DFT results

compound; symmetry; system; theory; result
NaTi3N4; R-3m; -; r²SCAN; "shear modulus 127 GPa; Young's modulus 310 GPa"
Nb2Ta3O11ClF; Cmcm; -; r²SCAN+D4; "density 5.92 g/cm³; energy above competing phases 78 meV/atom; states at Fermi level 0.12 per eV per atom"
Y6In2HfN9; P-31m; interstitial H; r²SCAN; "binding energy of one added H atom -0.78 eV; volume that one added H atom takes up 3.8 Å³; change of the cell's net moment with one H atom added 0.00 μB"
BiAlNb6; P4/nmm; -; r²SCAN; "density 8.44 g/cm³; energy above competing phases 51 meV/atom; cohesive energy 5.66 eV/atom; states at Fermi level 0.64 per eV per atom"